DFT results

According to ωB97M-V//ωB97X-D3(BJ), gaseous La(SiMe3)Cl2 (name: dichloro(trimethylsilyl)lanthanum) has a La-centred 5d character of the orbital holding the additional electron in the structurally rearranged anion of 51 %, a La-centred 6s character of the orbital holding the additional electron in the structurally rearranged anion of 36 %, a share of the molecular orbital holding the rearranged anion's excess electron that falls outside the free atoms' occupied shells of 12 % and a spatial extent (rms radius) of the excess-electron orbital in the anion at its rearranged geometry of 2.3 Å.
At the HSE06 (partly with r2SCAN force constants) + T-matrix and Boltzmann transport level, In on C's site in 3C-SiC [F-43m] (charge +1, 2 unpaired electrons, no free-carrier scattering) (remark: the same calculation in r2SCAN missed its lab check on dopants that give free carriers; the defect's scattering is probably a little low; leaves out scattering by the defect's spin or reorientation; may not be converged in the phonon mesh; rough, as its electronic state depends on the k-points) shows a defect concentration for a 10% reduction in lattice thermal conductivity at 300 K of 1.3e+18 cm^-3 and a defect concentration for a 50% reduction in lattice thermal conductivity at 300 K of 2.2e+19 cm^-3.